{"formula": "N₃NbTa₅", "sg": "Cm", "case": "oxygen atom occupying a nitrogen lattice site (site 2 of 2), sublattice concentration 1/9", "xc": "PBE", "substitution energy [eV]": -0.29}
{"formula": "zinc-blende BeTe", "case": "selenium atom occupying a tellurium lattice site, sublattice concentration 1/16", "xc": "MACE-MPA-0 (machine-learned potential)", "substitution energy [eV]": -0.55}